According to revPBE, TiBiAl2O6 (R3) (using the TiBiFe2O6 cell parameters) has a density of electronic states g(E) within roughly 0.2 eV on either side of the Fermi level of 0.534 states/eV per atom, a spin polarization around the Fermi energy of 100 % and a maximum local spin moment of 0.759 μ_B.

According to optB88-vdW, Ti4Si3Ge (P2/m) (under biaxial strain of +1.2% in the (001) plane) has a density of electronic states g(E) within roughly 0.2 eV on either side of the Fermi level of 0.509 states/eV per atom.

At the rSCAN level, SnSi7 (P3m1) (under biaxial strain of -1% in the (0001) plane) shows a density of electronic states g(E) within roughly 0.2 eV on either side of the Fermi level of 0.070 states/eV per atom.

At the PBEsol level, Co3NiSi4 (R3) (at 3 gigapascals) shows a density of electronic states g(E) within roughly 0.2 eV on either side of the Fermi level of 0.384 states/eV per atom.

According to PBEsol, SnSi2Ge3 (P3m1) (+2.4% strain along the [1-100] axis, no transverse cell relaxation) has a density of electronic states g(E) within roughly 0.2 eV on either side of the Fermi level of 0.046 states/eV per atom, a strain energy of 5.154 meV per atom and a σ (uniaxial, tension positive) of 2.948 GPa.

According to GFN1-xTB (tight binding), a two-dimensional (2D) nanosheet of NbMoS4 (biaxial strain ε_∥ = +2%) has a density of electronic states g(E) within roughly 0.2 eV on either side of the Fermi level of 0.888 states/eV per atom, a strain energy of 7.427 meV per atom and an average in-plane stress σ_2D (+ tensile, − compressive) of 1.726 N/m.

According to PBE, Ga3NAs2 (P3m1) (uniaxial strain ∥ [0001]: +1%) has a density of electronic states g(E) within roughly 0.2 eV on either side of the Fermi level of 0.108 states/eV per atom, a strain energy of 0.832 meV per atom and a σ (uniaxial, tension positive) of 1.445 GPa.

At the PBEsol level, Heusler TiFe2Sn (Fm-3m) (remark: doubtful) shows a density of electronic states g(E) within roughly 0.2 eV on either side of the Fermi level of 0.136 states/eV per atom.

At the PBEsol level, TaRu (P4/mmm) (-1% biaxial strain in the (110) plane) shows a density of electronic states g(E) within roughly 0.2 eV on either side of the Fermi level of 0.972 states/eV per atom, a Fermi-surface average of v_F of 4.967 10⁵ m/s, a strain energy of 2.957 meV per atom and an average of the two in-plane principal stresses (tension taken as positive) of -3.110 GPa.

At the PBE level, CaTaNb2O6 (Amm2) (remark: doubtful) shows a density of electronic states g(E) within roughly 0.2 eV on either side of the Fermi level of 0.290 states/eV per atom.

At the LAK level, NbTaSiGe (Pmm2) (at 10 gigapascals) shows a density of electronic states g(E) within roughly 0.2 eV on either side of the Fermi level of 0.304 states/eV per atom.

At the WC level, InAl2 (Cmcm) shows a density of electronic states g(E) within roughly 0.2 eV on either side of the Fermi level of 0.421 states/eV per atom.